| formula | symmetry | theory | result |
|---|---|---|---|
| trigonal HfPoS | P3m1 | r²SCAN+rVV10 | average QTAIM atomic volume of Hf 14.1 Å3; average QTAIM atomic volume of Po 38.6 Å3; average QTAIM atomic volume of S 29.4 Å3 |
| orthorhombic MgZn₂Ga₃ | Cmmm | DFT (r2SCAN) | average QTAIM atomic volume of Mg 6.0 Å3; average QTAIM atomic volume of Zn 16.6 Å3; average QTAIM atomic volume of Ga 20.0 Å3 |
| monoclinic PdV₂Te₆ | C2/m | r²SCAN+rVV10 | average QTAIM atomic volume of Pd 20.3 Å3; average QTAIM atomic volume of V 11.1 Å3; average QTAIM atomic volume of Te 31.1 Å3 |
| orthorhombic NaEuPd₂Sn₄ | Amm2 | DFT (r2SCAN) | average QTAIM atomic volume of Na 9.6 Å3; average QTAIM atomic volume of Eu 20.7 Å3; average QTAIM atomic volume of Pd 23.3 Å3; average QTAIM atomic volume of Sn 27.5 Å3 |